First-principles data

## gas-phase reaction SiCl(NH2)3 → Si(NH2)3 + Cl
PBE0-D3(BJ) results
Si-Cl internuclear distance to the outgoing ligand in the undissociated reactant: 2.075 Å
total Wiberg-Mayer bond index to the leaving ligand: 0.81
relaxed bond force constant k_relaxed for the bond that dissociates: 248 N/m
q_Bader(leaving ligand) in the reactant: -0.80 e
vertical electronic dissociation energy (unrelaxed fragments): 500 kJ mol⁻¹

## gas-phase reaction SiCl3(NEt2) → SiCl2(NEt2) + Cl
PBE0-D3(BJ) results
Si-Cl internuclear distance to the outgoing ligand in the undissociated reactant: 2.049 Å
total Wiberg-Mayer bond index to the leaving ligand: 0.85
relaxed bond force constant k_relaxed for the bond that dissociates: 269 N/m
q_Bader(leaving ligand) in the reactant: -0.77 e
vertical electronic dissociation energy (unrelaxed fragments): 460 kJ mol⁻¹

## gas-phase reaction SiCl2(OiPr)2 → SiCl(OiPr)2 + Cl
PBE0-D3(BJ) results
Si-Cl internuclear distance to the outgoing ligand in the undissociated reactant: 2.051 Å
total Wiberg-Mayer bond index to the leaving ligand: 0.85
relaxed bond force constant k_relaxed for the bond that dissociates: 270 N/m
q_Bader(leaving ligand) in the reactant: -0.77 e
vertical electronic dissociation energy (unrelaxed fragments): 484 kJ mol⁻¹

## gas-phase reaction SiMeCl3 → SiMeCl2 + Cl
PBE0-D3(BJ) results
Si-Cl internuclear distance to the outgoing ligand in the undissociated reactant: 2.040 Å
total Wiberg-Mayer bond index to the leaving ligand: 0.89
relaxed bond force constant k_relaxed for the bond that dissociates: 287 N/m
q_Bader(leaving ligand) in the reactant: -0.76 e
vertical electronic dissociation energy (unrelaxed fragments): 464 kJ mol⁻¹

## gas-phase reaction SiCl(OH)3 → Si(OH)3 + Cl
PBE0-D3(BJ) results
Si-Cl internuclear distance to the outgoing ligand in the undissociated reactant: 2.059 Å
total Wiberg-Mayer bond index to the leaving ligand: 0.84
relaxed bond force constant k_relaxed for the bond that dissociates: 266 N/m
q_Bader(leaving ligand) in the reactant: -0.79 e
vertical electronic dissociation energy (unrelaxed fragments): 494 kJ mol⁻¹